Fe14CoGe (space group Cmmm) by DFT-PBEsol -> lattice constant a 5.650 Å, lattice constant b 7.911 Å, lattice constant c 7.910 Å